First-principles data

With optB88-vdW//r2SCAN+rVV10, we obtain for the reaction O-[C4H12NSi]* + HfCpCl3 → O-Hf(C5H5)Cl2* + [C4H12NSi]Cl (HfCpCl3 = trichloro(cyclopentadienyl)hafnium) at a full inhibitor layer of bis(dimethylamino)dimethylsilane (bound by SiMe2(NMe2)2 + H* → SiC4H12N* + C2H7N; 2.1 per nm²) on amorphous SiO2 with 4.1 OH per nm² (1.45 nm² cell) (remark: not checked against measurements; one patch of a glass that a learned potential made; the slab has a lower form) a transition-state energy relative to the separated reactants of 1.40 eV, an activation barrier from the adsorbed state of 2.40 eV, a ΔE, separated reactants → adsorbed products of 0.74 eV and a reaction energy to the fully separated products, referenced to the separated reactants of 0.24 eV.